Simulation summary

Within DFT (PBEsol), tetragonal KRb3Cu2Au2Cl4Br8 (P-4m2, No. 115) (remark: doubtful: the cell and its end members may not have kept one structure) is found to have a mixing enthalpy with respect to I4/mmm Rb2CuAuCl2Br4 and I4/mmm K2CuAuCl2Br4 of 0.014 meV atom⁻¹.